Simulation summary

With RPBE, we obtain for CdSe (F-43m) (in tension along [100], other stresses relaxed) a true stress at 15% tensile strain of 4.99 GPa, a true stress at 17.5% tensile strain of 6.00 GPa, a true stress at 20% tensile strain of 7.03 GPa, a true stress at 22.5% tensile strain of 8.07 GPa and a true stress at 25% tensile strain of 9.06 GPa.
With r²SCAN, we obtain for Ti diffusion along the Σ9 (221)[1-10] symmetric tilt grain boundary in fcc Ir (remark: this method missed its lab check) a migration energy of the Ti–vacancy pair on Ir sites along [1-10] of 1.81 eV, a migration energy of the Ti–vacancy pair on Ir sites along [11-4] of 2.33 eV, a migration activation energy Em of interstitial(cy) Ti parallel to [1-10] of 0.93 eV and a migration activation energy Em of interstitial(cy) Ti parallel to [11-4] of 2.02 eV.
With DD-PBE0 on HSE06 geometries, we obtain for a C_O-Mg_Al pair in corundum (Al2O3) (charge 0, spin 1/2, about C1 symmetry, nucleus: Al with 6 O at 1.83 to 1.98 Å, 2.88 Å from the atom with the most spin) (remark: the sign means little, as η is near 1) an aluminum-27 nuclear quadrupole coupling eQV_zz/h of 3.78 MHz.
Calculations on Ca diffusion within the Σ5 symmetric tilt grain boundary with (210) boundary plane and [001] tilt axis in fcc Rh with GGA-PBEsol (remark: the same calculation in r2SCAN missed its lab check) yield an E(substitutional Ca) − E(most stable Ca state there) of 0.44 eV, a relative stability of the Ca_Rh–V_Rh pair (energy above the most stable Ca state there) of 0.00 eV and a Ca interstitial(cy) energy relative to the Ca ground-state configuration there of 1.51 eV.
Calculations on a Ga atom (bonded to 4 O; 3.00 Å from the defect) at an O vacancy (charge +2; the missing O was bonded to 1 In and 2 Ga; nearest metals Ga at 2.1 Å, In at 2.1 Å, Ga at 2.6 Å, Ga at 3.0 Å and In at 3.5 Å) in non-crystalline In–Ga–Zn oxide with [In]:[Ga]:[Zn] = 1:4:1 with LAK on r²SCAN geometries (remark: such values missed their lab check; a learned potential made the glass) yield a NQCC C_Q for Ga-71 of 22.9 MHz.
Calculations on the recoil ejection of ZrF2 from the surface of fluorinated m-ZrO2 (001) bearing 7.5 bridge-bonded F per nm² (kick along the outward normal to the group ZrF2 as a whole with ligands that it shared with its neighbours, which has 4 Zr-O and 2 F-Zr bonds to the surface and whose Zr lies 1.14 Å below the highest atom, 1.07 nm² cell at 0 K, one trajectory after a recoil of 13.88 eV, the departing fragment being the kicked atoms with any ligands that hung on them, less any that have broken away) with r²SCAN molecular dynamics yield a normal kinetic energy of the departing fragment at 134.03 fs of 1.46 eV, a normal kinetic energy of the departing fragment at 167.03 fs of 1.12 eV, a normal kinetic energy of the departing fragment at 203.03 fs of 1.06 eV and a normal kinetic energy of the departing fragment at 242.03 fs of 0.97 eV.
Calculations on an O atom (bonded to 3 Ga; 3.91 Å from the defect) at an O vacancy (charge 0; the missing O was bonded to 3 Ga; nearest metals Ga at 1.5 Å, Ga at 1.8 Å, Ga at 2.4 Å, Ga at 2.9 Å and In at 3.6 Å) in amorphous oxide of In and Ga in the atomic ratio 1:5 with r²SCAN (remark: not checked against measurements; a learned potential made the glass; with the core hole its sign may differ) yield an O 1s binding energy shift in the initial-state approximation, relative to the O mean in the pristine film of 0.22 eV and an initial-state chemical shift of the O 1s XPS binding energy from the same atom's defect-free value of -0.01 eV.
Calculations on the etch step (*O)SiF3 + Cl2(g) → *OCl + SiClF3(g) (Cl2 breaking the last Si-O back bond; once the site has reacted with 1 HF) on amorphous SiO2 with 4.1 F per nm² (at a site where one Si atom starts bonded to F at 1.56, F at 1.56, F at 1.57, O at 1.60 Å, 1.45 nm² cell) with HSE06-D3(BJ)//r²SCAN+rVV10 with a CCSD(T) cluster correction (remark: not checked against measurements; one patch of a glass that a learned potential made; one site of one small amorphous model; the surface is metastable, as it has a lower form) yield a reactant adsorption energy before reaction (negative means binding) of -0.19 eV, an energy change of reaction, separated reactants to products after desorption of 1.53 eV, a ΔE from separated reactants to adsorbed products, prior to desorption of 1.17 eV and an E_des of the gaseous product of 0.36 eV.
With HSE, we obtain for Fe on La's site in hexagonal La2O3 (P-3m1) (charge 0, spin 5/2, about C3v symmetry, nucleus: O with 1 Fe at 1.93 Å and 3 La at 2.37 Å, 1.93 Å from the atom with the most spin) an a_iso(¹⁷O) of -12.1 MHz, a uniaxial hyperfine constant b of the oxygen-17 nucleus (A∥ = a + 2b) of -2.92 MHz, an e²qQ/h for ¹⁷O of -2.14 MHz, a quadrupole asymmetry parameter of 0.00, a local spin population from Voronoi analysis of 0.187 electrons and a net s-electron spin within the atom's projector augmented-wave sphere of 0.008 electrons.
Calculations on the first intermediate in the aqueous oxidation of the Si-Si bond of Si(SiH3)(OH)2-SiH3 (a cluster model of silicon) by H2O2 (2 further explicit waters, etchant at 1 mol/L, multistep oxidation; at this point: adduct) with B3LYP-D4/C-PCM yield a Si(central)–Si(leaving) bond length of 2.363 Å.
With r²SCAN+rVV10, we obtain for the band of the antisymmetric Ru-C stretch of CH bonded to two C and Ru (mixed with the skeletal bend at CH bonded to two C and Ru; 2 modes per cell) at the reacting site after the step RuCp2 → C10H9Ru* + H* (RuCp2 dissociates at a C-H bond of a ring) on adsorbate-free Ru(0001) (1.0 nm² cell) (remark: the product may have lower forms) a mean internuclear distance r of the bonds taking part in the stretch of 2.181 Å, a longitudinal Cartesian force constant between the bonded atoms of 6.0 eV/Å² and a band composition (share of the assigned motion) of 58 %.
With rev-vdW-DF2, we obtain for outward diffusion of F at the Si-terminated IrSi(011) surface (axes b < a < c, 1.3 F atoms/nm², from its most stable site 2.15 to 4.3 Å deep to that up to 2.15 Å deep) (remark: not checked against measurements; a whole plane shifted sideways, so it may depend on the slab's size) an overall activation barrier Ea (not ZPE-corrected) of 0.43 eV, a change in the energy barrier on including zero-point energy of -0.02 eV and a pre-exponential factor at 300 °C of 5.7e+12 s⁻¹.